DFT results

Compound	System	Theory	Remark	Result
nitrogen vacancy near the HfO₂/GaN(0001) interface	interface 1: Ga-polar GaN(0001) against HfO₂, site 1.5 Å into GaN with 4 Ga neighbours	TASK	one site in one model; the defect moves or rebonds away from this site; includes a wider rearrangement of the stack; not converged with the cell's size; the same calculation in HSE06 missed its lab check	Fermi level position above the GaN VBM where the stable charge state changes between +3 and +1 1.14 eV
NiCl₂ adsorbed on the (100) facet of NiAl with Al as the terminating layer	-	optB88-vdW//rev-vdW-DF2	the same calculation in rev-vdW-DF2 missed its lab check on binding energies	harmonic ΔG_ads at 200 °C, 10 Pa -4.23 eV; harmonic ΔG_ads at 300 °C, 10 Pa -3.96 eV; harmonic ΔG_ads at 400 °C, 10 Pa -3.70 eV